Calculated properties

When PbCa$_{3}$O [Pm-3m] (on the lattice of Ba3PbO) is calculated with PBE0, the computed band gap E$_{g}$ is 0.00 eV.
We ran DFT-LDA on Ga$_{2}$SbAs [P-4m2] and found that its unit-cell edge length a is 4.133 Å, its lattice parameter c is 17.46 Å, its density is 5.615 g/cm^3 and its mean nearest-neighbor separation is 2.518 Å.
We ran DFT (PBEsol) on GaInAs$_{2}$ [R-3m] and found that its density is 6.738 g/cm^3, its mean nearest-neighbor separation is 2.702 Å, its unit-cell edge length a is 3.881 Å, its lattice parameter c is 18.96 Å and its mean bond length between the As site and its 6 nearest neighbours is 2.744 Å.
We ran HSE06 hybrid DFT on a freestanding sheet of VSe$_{2}$ (vanadium diselenide) (+1.6% biaxial strain in its plane) (remark: not the ground state; doubtful: this k-mesh is coarse for a metal) and found that its electron work function is 4.74 eV.